Calculated properties

Within RPBE//rev-vdW-DF2, Si3H8 on Si-precovered (13.7 nm⁻²), Si-terminated NbSi2(10-12) (1.53 nm² surface supercell) (remark: the same calculation in rev-vdW-DF2 missed its lab check on clean surfaces; the layer has a lower arrangement that the search missed) is found to have an adsorption energy (negative if bound) of 0.35 eV.
Within HSE06, Li on Al's site next to Ti on Al's site in wurtzite AlN (P63mc) (charge -2, spin 1/2, about Cs symmetry, nucleus: N with 3 Al at 1.85 to 1.89 Å and 1 Ti at 2.03 Å, 2.03 Å from the atom with the most spin, mean of 2 alike) is found to have an isotropic ¹⁴N hyperfine coupling a of -2.14 MHz, an axial ¹⁴N hyperfine coupling b (A∥ = a + 2b) of 1.03 MHz, a quadrupole coupling eQVzz/h of ¹⁴N of -0.59 MHz, a field-gradient asymmetry η of 0.77, a net spin on the atom (in its Voronoi cell) of 0.022 electrons and a net s spin on the atom (in its PAW sphere) of -0.001 electrons.